Calculated properties

Q: What does LAK ΔSCF on r²SCAN geometries give for the metal atom (of those within 4 Å) whose 1s level changes most at an O vacancy (charge +2) in non-crystalline In–Ga–Zn oxide with [In]:[Ga]:[Zn] = 1:1:2 (remark: not checked against measurements; a learned potential made the glass; without the cell's charged background, about 0.2 eV higher per unit of positive charge; some sites aren't minima in HSE06; most sites include a lasting rearrangement of the glass)?
A: The Ga 2p binding energy minus its mean value in the defect-free film (averaged over 4 Ga sites) is 0.53 eV, the min. ΔBE(Ga 2p) (4 Ga sites, vs. mean Ga BE of the defect-free film) is 0.26 eV and the Ga 2p core-level shift (CLS) from the mean Ga 2p BE of the defect-free film, maximum across the 4 sites that are Ga is 1.03 eV.

Task: estimate the optB88-vdW//rev-vdW-DF2 result for SiH₂Br adspecies on the Si termination of C54 TiSi₂(111) (remark: the same calculation in rev-vdW-DF2 missed its lab check).
Answer: ΔEf (vs. SiH₄(g), HBr(g), H₂(g)) -1.41 eV

Q: What does PBE0-D3(BJ)//ωB97X-D3(BJ) give for the gas-phase dissociative ionization e⁻ + BH2Me → BHMe + H⁺ + 2 e⁻ (remark: not checked against measurements)?
A: The thermodynamic threshold energy at 0 K is 17.89 eV.

Task: estimate the PBE0-D3(BJ)/SMD//B3LYP-D4 result for the cleavage of the Hf–O bond by aqueous HF₂⁻ in the Hf(OH)₃-OHf(OH)₃ cluster model of HfO₂ (2 further explicit waters, etchant at 1 mol/L, a path on which the metal first binds the new group) (remark: this method missed its lab check; includes the metal's uptake of water; the metal may hold too few waters; forms with a further bridge, which can be much lower, were left out).
Answer: Gibbs free energy of the third intermediate (bond intact, new non-water ligand on the metal) relative to the separated reactants at 25 °C -141.7 kJ mol⁻¹, ΔG_TS4 relative to the sum of the isolated reactants (Hf-O scission, T = 25 °C) -84.8 kJ mol⁻¹ and Gibbs free energy of the product complex relative to the separated reactants at 25 °C -102.5 kJ mol⁻¹

Q: What does r²SCAN ΔSCF on r²SCAN+rVV10 geometries give for a Cl atom (in CCl2; bonded to C, and to Cu of the surface; one of 2 alike) of reacted CCl4 (split into CCl2 (on Cu) and 2 × Cl (on Cu)) on pristine Cu(111) (coverage 1.14 per nm²) (remark: not checked against measurements; other products may be lower)?
A: The Cl 2p3/2 binding energy shift relative to Cl bonded to C in gas-phase CCl₄ (work function of the adsorbate-free surface added) is -2.36 eV, the Cl 2p3/2 CLS in the initial-state approximation, relative to Cl bonded to C in gas-phase CCl₄, after addition of the adsorbate-free slab's work function is 1.00 eV and the final-state effect on the Cl 2p3/2 core-electron binding energy shift from Cl bonded to C in gaseous CCl₄, with energy scales aligned by adding the adsorbate-free surface's work function is -3.36 eV.

Q: What does RPBE give for lead impurity at the CSL Σ9 (221)[1-10] symmetric tilt boundary in fcc aluminum (one solute atom per 0.96 nm²) (remark: only its sign in r2SCAN was checked against measurements)?
A: The Rice-Wang change in work of separation per solute atom, solute left in its as-cleaved position (negative if embrittling) is -1.05 eV.

Q: What does HISS give for nitrogen substituting for oxygen in amorphous indium gallium oxide with In:Ga = 2:1 (mean over sites) (remark: a learned potential made the glass; not checked against measurements, and a related check on crystals missed; a single hole may be bound too weakly)?
A: The effective U of the defect is 0.22 eV.

Q: What does ωB97M-V//ωB97X-D3(BJ) give for gas-phase negative ion formation via e⁻ + SiF₃(NiPr₂) → SiF₂(NiPr₂)⁻ + F (remark: not checked against measurements)?
A: The thermodynamic threshold energy at 0 K is 5.17 eV.